DFT results

[PBEsol+D3] trigonal GaAlPAs (space group P3m1) (remark: doubtful: it includes the strain energy of another functional's geometry): enthalpy of formation = -0.42 eV/atom
[PBEsol+D3(BJ)] rhombohedral MgCu₂Zn₄(0001) (space group R-3m), film thickness 12.4 Å: density of electronic states g(E) within roughly 0.2 eV on either side of the Fermi level = 0.303 states/eV per atom
[r2SCAN meta-GGA] tetragonal FeCo₄(100) (space group I4/m), film thickness 9.4 Å: total magnetic moment per atom = 2.13 μ_B/atom
[PET-OMat-S (machine-learned potential)] hexagonal LaRhP (space group P6₃/mmc): volume = 20.7 A^3/atom
[r2SCAN meta-GGA] WTiSi3C5 (space group P3m1), N substituting for C (next to 1 Si and 3 Ti), 1 in 20: unit-cell edge length a = 3.121 Å, unit cell dimension c = 13.45 Å, average nearest-neighbor distance at the 4-coordinate dopant site = 1.936 Å, lattice volume change on a per-atom basis = -0.631 %
[r2SCAN+D3(BJ)] Te₂As₂Se, point defect Sb_Te in a sheet, site fraction 1/24: electron work function = 5.11 eV
[LAK] cubic Na₂LiRhH₆(110) (space group Fm-3m), film thickness 7.6 Å: electron affinity (EA) = 2.60 eV
[mBEEF] Ti4Pd (space group I4/mmm), W substituting for Ti (next to 1 Pd and 13 Ti), 1 in 20 (remark: doubtful: it includes the strain energy of another functional's geometry): substitution energy E_sub = -0.32 eV
[r2SCAN meta-GGA] orthorhombic ordered CdS₀.₂₅Se₀.₇₅ (space group Amm2), neutral point defect Vac_Cd (next to 2 S and 2 Se), 32-atom simulation cell, with respect to the elemental phases: E_form = 4.09 eV
[HSEsol] trigonal ordered Sr₀.₅Ca₀.₅Si₂(11-20) (space group P-3m1), film thickness 3.9 Å (remark: doubtful: this k-mesh is coarse for a metal): electron affinity (EA) = 3.68 eV
[SOGGA] L12 ScIr3 (space group Pm-3m): density of electronic states g(E) within roughly 0.4 eV on either side of the Fermi level = 0.922 states/eV per atom
[r2SCAN meta-GGA] tetragonal Rh₄Al(110) (space group I4/m), film thickness 4.2 Å: density of electronic states g(E) within roughly 0.2 eV on either side of the Fermi level = 1.379 states/eV per atom
[GGA-PBEsol] orthorhombic MgRuO₄ (space group Pnc2), neutral point defect Vac_Mg, 24-atom simulation cell, with respect to the elemental phases: E_form = 6.30 eV
[PBEsol+D3(BJ)] monoclinic MgZn₃S₂TeSe (space group Pm): electron effective mass m* = 0.15 mₑ
[HSE06 hybrid DFT] rhombohedral Ga₃Al₄P₇ (space group R3), neutral point defect P_Ga, 28-atom simulation cell, with respect to the elemental phases: E_form = 3.21 eV
[SG4] Sc4Rh2PtGa (space group R-3m), Sn substituting for Ga, 1 in 4 (remark: doubtful: it includes the strain energy of another functional's geometry): substitution energy E_sub = 0.16 eV
[DD-RSH-CAM] MgZn5SSe5 (space group Cm), Sb substituting for Zn (site 1 of 5), 1 in 15: theoretical widest DOS gap near the Fermi level EF = 1.442 eV, theoretical energy gap between occupied and unoccupied states = 1.442 eV, M_tot per cell = 1 μB, largest on-site spin moment = 0.514 μB
[GGA-PBEsol] trigonal LiCaGaF₆ (space group P312), neutral point defect Vac_F, 27-atom simulation cell, with respect to the elemental phases: E_form = 5.71 eV
[r2SCAN meta-GGA] tetragonal TiNi₉Sb₂ (space group P4/mmm): unit-cell edge length a = 3.662 Å, unit cell dimension c = 10.90 Å
[r2SCAN+SOC] rhombohedral HfTaVC₂ (space group R3m), point defect B_C (next to 3 Ta and 3 V), site fraction 1/14 (remark: doubtful: it includes the strain energy of another functional's geometry): substitution energy E_sub = 0.57 eV
[GGA-PBEsol] Ce2SeF4 (space group R-3m): total magnetic moment per atom = 0.29 μ_B/atom
[r2SCAN meta-GGA] ThSi2-type yttrium disilicide, point defect Ag_Si, site fraction 1/20: unit-cell edge length a = 4.020 Å, unit cell dimension c = 14.32 Å, average nearest-neighbor distance at the 3-coordinate dopant site = 2.400 Å, lattice volume change on a per-atom basis = 0.632 %
[DFT-LDA] tetragonal SrTiPt₂Al (space group I-4m2), neutral point defect Vac_Sr, 25-atom simulation cell, with respect to the elemental phases (remark: doubtful: it includes the strain energy of another functional's geometry): E_form = 3.74 eV
[GGA-PBEsol] Ru2Pt2NiAl5 (space group P4/mmm), neutral Al-on-Pt antisite, 40-atom cell: density of electronic states g(E) within roughly 0.4 eV on either side of the Fermi level = 0.397 states/eV per atom